First-principles data

| crystal | case | functional | remark | result |
|---|---|---|---|---|
| monoclinic ZrO2 | N substituting for O neighboring Nb substituting for Zr, defect charge +1, S = 1/2, O position (3 × Zr, d_avg = 2.09 Å), ~C1 point symmetry | DD-PBE0 on HSE06 geometries | this charge is never the stable one | sum of N atomic spin populations 0.83 electrons; sum of Nb atomic spin populations -0.02 electrons; sum of O atomic spin populations 0.20 electrons; sum of Zr atomic spin populations 0.00 electrons |
| c-Si | substitutional S neighboring interstitial N, net charge 0, electron spin 1/2, roughly Cs local symmetry | PBEsol on HSE06 geometries | the cell is far too small for this state | sum of N atomic spin populations 0.00 electrons; sum of S atomic spin populations 0.04 electrons; sum of Si atomic spin populations 0.96 electrons |